Calculated properties

Q: What does DFT (PBE) give for ordered Sn$_{0.25}$Ge$_{0.25}$Si$_{0.5}$O$_2$ (Pm) ((010) biaxial strain, ε = +2%)?
A: The distance from O to its farthest first-shell neighbor is 2.169 Å and the out-of-plane strain ε$_⊥$ for the (010) orientation is -1.153 %.

Q: What does DFT (PBEsol) give for Ba3ZrTi2O9 (Pmm2) (at 5 GPa)?
A: The distance from O to its farthest first-shell neighbor is 2.108 Å and the (V − V$_0$)/V$_0$ is -3.144 %.

Task: estimate the DFT (PBEsol) result for LaTa$_3$O$_9$ (C2/m) (+1% uniaxial strain parallel to [010]).
Answer: distance from O to its farthest first-shell neighbor 2.082 Å and mean ε$_{trans}$ -0.321 %

Task: estimate the DFT (PBEsol) result for Hf$_2$TaGeO$_8$ (Pmm2) (at 6 gigapascals).
Answer: distance from O to its farthest first-shell neighbor 2.618 Å and (V − V$_0$)/V$_0$ -3.124 %

Q: What does DFT (LDA) give for Na3FeO4 (Pmn21)?
A: The distance from O to its farthest first-shell neighbor is 1.735 Å.

Task: estimate the DFT (r2SCAN) result for Hf$_2$ZrO$_6$ (Immm) (at 3 gigapascals).
Answer: distance from O to its farthest first-shell neighbor 2.194 Å and (V − V$_0$)/V$_0$ -1.076 %

Task: estimate the DFT (PBE) result for TiVP$_4$O$_{14}$ (P1).
Answer: distance from O to its farthest first-shell neighbor 1.625 Å

Q: What does DFT (PBE) give for MgZn$_5$O$_6$ (Cm) ((001) biaxial strain, ε = -0.75%)?
A: The distance from O to its farthest first-shell neighbor is 2.014 Å and the out-of-plane strain ε$_⊥$ for the (001) orientation is 0.837 %.

Q: What does DFT (LDA) give for TiO$_2$-II (Pbcn) ((100) biaxial strain, ε = -2%)?
A: The distance from O to its farthest first-shell neighbor is 2.051 Å and the out-of-plane strain ε$_⊥$ for the (100) orientation is 2.269 %.

Task: estimate the DFT (PBEsol) result for Si2GeO6 (C222).
Answer: distance from O to its farthest first-shell neighbor 1.733 Å

Q: What does rev-vdW-DF2 give for Sn$_5$O$_6$ (P2$_1$/c) (+2.4% uniaxial strain parallel to [001])?
A: The distance from O to its farthest first-shell neighbor is 2.152 Å and the mean ε$_{trans}$ is -0.896 %.

Q: What does DFT (r2SCAN) give for InGaO$_3$ (C2/m) (at 16 gigapascals)?
A: The distance from O to its farthest first-shell neighbor is 2.305 Å and the (V − V$_0$)/V$_0$ is -8.592 %.

Q: What does DFT (PBE) give for ordered Hf$_{0.25}$Ti$_{0.25}$Zr$_{0.5}$O$_2$ (P-42m) (+3% uniaxial strain parallel to [001]) (remark: doubtful)?
A: The distance from O to its farthest first-shell neighbor is 2.185 Å.

Q: What does DFT (PBEsol) give for NdOBr (Cmme) (-0.75% uniaxial strain parallel to [100])?
A: The distance from O to its farthest first-shell neighbor is 2.307 Å and the mean ε$_{trans}$ is 0.501 %.

Q: What does DFT (PBEsol) give for Hf$_2$NbVO$_8$ (Cmm2) (-2% uniaxial strain parallel to [100])?
A: The distance from O to its farthest first-shell neighbor is 2.123 Å and the mean ε$_{trans}$ is 0.334 %.

Task: estimate the DFT (r2SCAN) result for ordered Ba$_{0.5}$Ca$_{0.5}$TiO$_3$ (Pmm2).
Answer: distance from O to its farthest first-shell neighbor 2.015 Å